First-principles data

Q: What does PBEsol on HSE06 geometries give for the vacancy-H pair (V_Al–Hᵢ) in α-aluminum(III) oxide [R3̄c] (charge 0, spin 1, about C1 symmetry, nucleus: O with 3 Al at 1.80 to 1.88 Å, 2.8 Å from the atom with the most spin) (remark: the ground state is unsure)?
A: The isotropic ¹⁷O HFCC is -7.47 MHz, the ¹⁷O anisotropic HFCC A_aniso (A∥ = A_iso + 2A_aniso) is -8.58 MHz, the CQ(¹⁷O) is -1.17 MHz and the Voronoi atomic spin population ρ is 0.125 electrons.

Q: What does DD-PBE0 on HSE06 geometries give for C on O's site next to N on O's site in monoclinic HfO2 [P21/c] (charge +2, spin 1/2, on the O site with 3 Hf at a mean 2.08 Å and the O site with 3 Hf at a mean 2.08 Å, about C1 symmetry, nucleus: O with 4 Hf at 2.07 to 2.31 Å, 4.05 Å from the atom with the most spin)?
A: The isotropic ¹⁷O HFCC is -6.76 MHz, the ¹⁷O anisotropic HFCC A_aniso (A∥ = A_iso + 2A_aniso) is -2.46 MHz, the CQ(¹⁷O) is 0.80 MHz and the Voronoi atomic spin population ρ is 0.018 electrons.

Task: estimate the r2SCAN on HSE06 geometries result for Fe replacing Ti (FeTi) in anatase titanium(IV) oxide (charge +2, spin 2, about Cs symmetry, nucleus: O with 1 Fe at 1.86 Å and 2 Ti at 1.99 to 2.01 Å, 1.86 Å from the atom with the most spin) (remark: a lower, rearranged state exists; in a test radical the isotropic part was over 25% off the all-electron value).
Answer: isotropic ¹⁷O HFCC -3.56 MHz and ¹⁷O anisotropic HFCC A_aniso (A∥ = A_iso + 2A_aniso) -4.78 MHz

Q: What does r2SCAN on HSE06 geometries give for Se replacing O (SeO) in monoclinic indium gallium zinc oxide [P2/m] (Ga and Zn ordered in rows, charge +1, spin 1/2, on the O site with 2 Ga and 2 Zn at a mean 2.03 Å, about Cs symmetry, nucleus: O with 1 Zn at 1.94 Å and 3 In at 2.17 to 2.18 Å, 2.96 Å from the atom with the most spin) (remark: this charge is never the stable one; in a test radical the isotropic part was over 25% off the all-electron value)?
A: The isotropic ¹⁷O HFCC is -24.6 MHz and the ¹⁷O anisotropic HFCC A_aniso (A∥ = A_iso + 2A_aniso) is -12.7 MHz.